| formula | space group | case | theory | remark | result |
|---|---|---|---|---|---|
| orthorhombic CaGe2O5 | - | - | SevenNet-0 (machine-learned potential) | - | heat of formation -2.12 eV/atom |
| Ca9In4N | P-1 | neutral N interstitial, 28-atom cell | r²SCAN | - | near-Fermi-level density of states (DOS, window half-width ≈ 0.4 eV) 0.559 states/eV per atom |
| tetragonal Fr4NaLi3Te4 | I-42m | - | r²SCAN | - | V/N 38.1 Å3/atom |
| rhombohedral V2WMo2 | R-3m | - | LDA | - | near-Fermi-level density of states (DOS, window half-width ≈ 0.2 eV) 0.594 states/eV per atom |
| tetragonal CoAu5 | P4/mmm | - | r²SCAN | - | near-Fermi-level density of states (DOS, window half-width ≈ 0.2 eV) 0.372 states/eV per atom; spin polarization P close to the Fermi level -20.12 %; maximum spin magnetic moment on a single atom 2.176 μ_B |
| (010) orthorhombic MgPb2SSe2 surface | Imm2 | d_slab = 8.8 Å | HISS | - | ionization potential 4.68 eV |
| β-lithium phosphate | - | N_O defect (site 3 of 3), 1 of 16 replaced | DD-r2SCANH | - | calculated E_gap (HOMO-LUMO) 5.608 eV; total magnetization of the cell 1 μ_B; maximum spin magnetic moment on a single atom 0.589 μ_B |
| monoclinic Ni5Pt3Pd6Al2 | C2 | - | HSE | - | spin polarization P close to the Fermi level -18.06 %; maximum spin magnetic moment on a single atom 1.009 μ_B |
| (010) monoclinic CaMg3Zn surface | P2_1/m | d_slab = 8.5 Å | BEEF-vdW | doubtful: it includes the strain energy of another functional's geometry | surface energy 0.74 J m-2 |
| monoclinic InMnF3 | C2/m | - | GGA-PBEsol | not the ground state; doubtful: it relaxed to a cell whose proportions differ from the given one's by over 8% | electron effective mass 0.53 m0 |
| (100) orthorhombic AuCu5 surface | Cmmm | d_slab = 3.7 Å | r2SCAN+SOC | - | surface energy 1.60 J m-2 |
| triclinic Pd2Ag5 | P-1 | neutral Va_Ag defect (next to 8 Ag and 4 Pd), supercell size: 28 atoms, chemical potential limit: Ag-rich | r2SCAN+SOC | doubtful: it includes the strain energy of another functional's geometry | ΔEf 1.13 eV |
| Ta8Nb3 | C2/m | - | GGA-PBEsol | - | near-Fermi-level density of states (DOS, window half-width ≈ 0.4 eV) 1.338 states/eV per atom |
| tetragonal Sr2Pt4GaAl3 | P-4m2 | - | LDA | - | near-Fermi-level density of states (DOS, window half-width ≈ 0.4 eV) 0.483 states/eV per atom |
| LaScGa2 | P4/mmm | Ba substituting for La, 1 in 8 | r²SCAN | - | lattice parameter a 3.566 Å; unit-cell edge length c 7.148 Å; ⟨d⟩ from the doped site to its 14 NNs 3.428 Å; ΔV_atom/V_atom 1.226 % |
| tetragonal Ba2In3Ga4Sn | P-4m2 | neutral Ga_i defect, 30-atom supercell, referenced to the pure elements | GGA-PBEsol | doubtful | ΔEf 1.70 eV |